[DFT-PBEsol] NiIrY2 (P4/mmm), Fe-for-Ni substitution (FeNi), on 1 of 8 sublattice sites (remark: doubtful): net spin moment of the cell = 1.307 μB
[mTASK] ilmenite-type ZnSiO3 (R-3), Sb substituting for Si, 1 in 8: net spin moment of the cell = 1 μB, largest spin moment on one atom = 0.292 μB
[r2SCAN+D3(BJ)-ATM] IrCa4O6 (R-3c), P-for-O substitution (PO), doped with 8.33% phosphorus: net spin moment of the cell = 1 μB, largest spin moment on one atom = 0.240 μB
[DFT (r2SCAN)] K2Sb2SeTe3 (P1), neutral Se-on-Sb antisite (site 1 of 2), 32-atom cell: net spin moment of the cell = 1 μB, largest spin moment on one atom = 0.232 μB
[PBE0] Ba2SrNBi (P2/m), Sn-for-Bi substitution (SnBi), on 1 of 6 sublattice sites: net spin moment of the cell = 1 μB, largest spin moment on one atom = 0.366 μB
[r2SCAN+D3(BJ)-ATM] chalcopyrite ZnGeAs2, Ta-for-Ge substitution (TaGe), doped with 10% tantalum: net spin moment of the cell = 1 μB, largest spin moment on one atom = 0.521 μB
[mTASK] AlY3O6 (R-3), neutral Y self-interstitial (Y_i), calculated in a cell of 40 atoms: net spin moment of the cell = 1 μB, largest spin moment on one atom = 0.183 μB
[r2SCAN+D3(BJ)] SrCsF3 (Pm-3m), K-for-Sr substitution (KSr), on 1 of 8 sublattice sites: net spin moment of the cell = 0.977 μB, largest spin moment on one atom = 0.158 μB
[DFT-PBEsol] wurtzite AlN (P63mc), Li substituting for Al, 1 in 36: net spin moment of the cell = 2 μB, largest spin moment on one atom = 0.301 μB
[DFT (r2SCAN)] MoCaSiO5 (C2/c), Al-for-Si substitution (AlSi), on 1 of 4 sublattice sites: net spin moment of the cell = 7 μB, largest spin moment on one atom = 1.087 μB
[PBEsol+D3(BJ)] LiN3 (R-3m), O-for-N substitution (ON) (1-fold site), on 1 of 24 sublattice sites: net spin moment of the cell = 1 μB
[DFT (r2SCAN)] tetragonal Fe2B (I4/mcm), Al substituting for B, 1 in 8 (remark: doubtful): net spin moment of the cell = 37.89 μB
[DFT-PBEsol] InAlScYN4 (Cm), C-for-N substitution (CN) (next to 2 Al, 1 In, 1 Sc and 2 Y), on 1 of 16 sublattice sites: net spin moment of the cell = 0.997 μB, largest spin moment on one atom = 0.238 μB
[DFT-PBEsol] MnNaO4 (P2_1/c), Cr-for-Mn substitution (CrMn), on 1 of 4 sublattice sites: net spin moment of the cell = 1 μB, largest spin moment on one atom = 0.376 μB
[DFT (r2SCAN)] hexagonal La2O3 (P-3m1), neutral Li in an interstitial position (Li_i), calculated in a cell of 30 atoms: net spin moment of the cell = 1 μB, largest spin moment on one atom = 0.064 μB
[DFT-PBEsol] FeLa2LiO6 (R-3), Bi-for-Li substitution (BiLi), on 1 of 4 sublattice sites (remark: not the ground state): net spin moment of the cell = 14 μB, largest spin moment on one atom = 2.942 μB